crystal	space group	case	expt.	theory	remark	result
Ca6AuMg	C2/m	-	-	DFT-PBE	-	formation energy -0.17 eV atom⁻¹
Al3Cu2	P-3m1	(10-10) facet, film thickness 3.6 Å	-	DFT (LDA)	-	E_vac − EF 4.53 eV
WSSe	-	neutral S-on-Se antisite in a sheet, 36-atom cell	-	DFT (r2SCAN)	doubtful	conduction band minimum below the vacuum level 3.55 eV
alpha-cristobalite SiO2	P4_12_12	Ge replacing Si (GeSi), 1 of 8 replaced	-	DFT-PBEsol	doubtful: it includes the strain energy of another functional's geometry	substitution energy E_sub 3.50 eV
TiHfCN	R-3m	(11-20) surface, 6.3 Å film	-	MACE-MPA-0 (machine-learned potential)	-	surface energy γ 2.83 J/m2
BiIn	P4/nmm	Zn replacing In (ZnIn), 1 of 16 replaced	-	rev-vdW-DF2	doubtful: it includes the strain energy of another functional's geometry	substitution energy E_sub 0.47 eV
SnSiGe2	R3m	(11-20) facet, hydrogen-terminated film, 4.1 Å thick	-	DFT-PBEsol	-	conduction band minimum below the vacuum level 3.11 eV
PdScSb	Imm2	Au replacing Pd (AuPd), (110) biaxial strain ε∥ = +0.75% (ordered-cell indexing), 1 of 8 sublattice sites	-	DFT-PBEsol	doubtful	total spin moment per cell 0.197 μ_B; highest spin moment of any atom 0.010 μ_B
MgAl2O4 spinel	Fd-3m	neutral Mg vacancy, 28-atom cell, from the pure elements	-	DFT-PBE	-	E_f 8.54 eV
CrFeSi2	P2_1	(0 0 1) facet, film thickness 4.5 Å	-	DFT-PBEsol	-	E_vac − EF 4.70 eV
Al2ZnS4	R3m	2D sheet, 1 ML	-	MACE-MPA-0+D3(BJ) (machine-learned potential)	-	cleavage energy 0.62 J/m2
Ag3Li	I4/mmm	Ni replacing Ag (NiAg) (site 1 of 2), 16.7% Ni doping	-	TPSS	-	N(E) within ~0.4 eV of EF 0.362 states/eV per atom
MoHfC2	P-3m1	Zr replacing Hf (ZrHf), 1 of 9 replaced	-	MACE-MPA-0 (machine-learned potential)	-	substitution energy E_sub 0.35 eV
Ni7Pt	C2/m	-	-	DFT-PBE	-	N(E) within ~0.4 eV of EF 1.507 states/eV per atom; spin polarisation in the vicinity of the Fermi level -66.28 %; highest spin moment of any atom 0.710 μ_B
ZrHf4S10	-	As replacing S (AsS) (site 3 of 3) in a sheet, 10% As doping	-	hybrid DFT (HSE06)	doubtful: the cells may be in different spin or electronic states, so their differences needn't come from the stated change	theoretical max. energy gap near EF 1.147 eV
BN	P-6m2	2D sheet, layer count 2	BN (cubic, F-43m): electron affinity = -0.3 eV	rev-vdW-DF2	doubtful	conduction band minimum below the vacuum level 1.57 eV